DFT results

r2SCAN-D4//ωB97X-D3(BJ) predicts that the gas-phase dissociative ionization e⁻ + SnF3Br → SnF2Br⁺ + F + 2 e⁻ (remark: not checked against measurements) has a thermochemical onset at 0 K of 13.86 eV. HSE06 ΔSCF on r2SCAN geometries predicts that an O atom (neighbours Ga at 1.79 Å (which has 4 O), Ga at 1.82 Å (4 O); 3.7 Å from the defect) at an O vacancy (charge +2; the missing O was bonded to 4 Ga; nearest metals Ga at 2.2 Å, Ga at 2.2 Å, Ga at 2.5 Å, Ga at 2.7 Å and Ga at 3.5 Å) in amorphous ternary oxide containing indium and gallium in a mole ratio of 1 to 5 (remark: not checked against measurements; a learned potential made the glass; without the cell's charged background, about 0.2 eV higher per unit of positive charge) has an O 1s chemical shift in binding energy, referenced to the average of all O sites in the defect-free film of -0.92 eV.